Calculated properties

Task: estimate the r2SCAN result for the magnesium palladium antimonide MgPd8Sb2 (Immm, No. 71).
Answer: real permittivity ε′ at 633 nm -8.0 and ε″(633 nm) 20

Q: What does r2SCAN give for intermetallic Zr2FeNi3 (R-3m, No. 166)?
A: The ε_2^inter(0.5 eV) is 85, the ε_2^inter(0.75 eV) is 62, the ε_2^inter(1 eV) is 50, the ε_2^inter(1.25 eV) is 40, the ε_2^inter(1.5 eV) is 35 and the ε_2^inter(2 eV) is 27.

Task: estimate the r²SCAN+rVV10 result for C2H14F4O5SZr (P-1, No. 2).
Answer: electron effective mass m_e* at 15° from a 19 m0, conduction-band effective mass 19° off the ac-plane normal 27 m0 and m_e* at 19° from [01−1] 40 m0

Task: estimate the r²SCAN+rVV10 result for Y4NBr3Cl2 (C2/m, No. 12).
Answer: Y 4d projected DOS at the Fermi level (states/eV per Y atom) 0.15, N 2p projected DOS at the Fermi level (states/eV per N atom) 0.008, Br 4p projected DOS at the Fermi level (states/eV per Br atom) 0.008 and Cl 3p projected DOS at the Fermi level (states/eV per Cl atom) 0.005

Task: estimate the r2SCAN result for CaIr2Si2 (I4/mmm).
Answer: EFG V_zz (Ca) -2.16 ×10²¹ V/m², Ca-site field-gradient asymmetry parameter 0.00, magnitude of the Ca quadrupole coupling constant 2.14 MHz, position of the highest-frequency peak in the calcium NQR spectrum 0.458 MHz, EFG V_zz (Si) 0.81 ×10²¹ V/m² and Si-site field-gradient asymmetry parameter 0.00

Q: What does r²SCAN+rVV10 give for RbAgH2Br4 (I222)?
A: The density of states effective mass for electrons is 0.38 m0, the N_c at room temperature is 5.8e+18 cm⁻³, the splitting between the lowest and second-lowest conduction bands is 2.29 eV, the m_h is 3.4 m0, the valence-band density-of-states effective mass is 4.9 m0 and the effective density of states for holes at room temperature is 2.7e+20 cm⁻³.

Task: estimate the r2SCAN result for the hafnium iron copper phosphide Hf4FeCuP2 (Pm, No. 6).
Answer: density of states at the Fermi level with spin-orbit coupling 0.49 per eV per atom and cohesive energy per atom with spin-orbit coupling (SOC) 5.74 eV/atom

Q: What does r2SCAN give for intermetallic NiPtGa (P63/mmc, No. 194)?
A: The spectral width of the hyperbolic regime is 0.00 eV and the ⟨ε_2^inter⟩ (800–2500 nm) is 32.

Task: estimate the r²SCAN+rVV10 result for AgCuBrCl2 (P-1).
Answer: m_e* at 15° from [1−10] 9.1 m0 and m_e* at 14° from [10−1] 15 m0

Q: What does r2SCAN give for intermetallic Ca6ZnAl (I4/mmm, No. 139)?
A: The spectral reflectance R(λ) at 450 nm is 42 %, the spectral reflectance R(λ) at 550 nm is 67 %, the spectral reflectance R(λ) at 633 nm is 75 % and the spectral reflectance R(λ) at 650 nm is 75 %.

Task: estimate the r2SCAN result for the 151Eu Mössbauer spectrum of EuNi2As2 (I4/mmm).
Answer: isomer shift (IS) at the Eu site relative to EuF3 -9.2 mm/s, Eu quadrupole coupling constant -2.36 mm/s, EFG V_zz (Eu) -1.88 ×10²¹ V/m² and Eu-site field-gradient asymmetry parameter 0.00

Q: What does r2SCAN give for intermetallic LaSc2Pd4Al (R-3m, No. 166)?
A: The average atomic basin volume of lanthanum from Bader analysis is 23.3 Å³, the average atomic basin volume of scandium from Bader analysis is 11.1 Å³, the average atomic basin volume of palladium from Bader analysis is 25.3 Å³ and the average atomic basin volume of aluminum from Bader analysis is 8.8 Å³.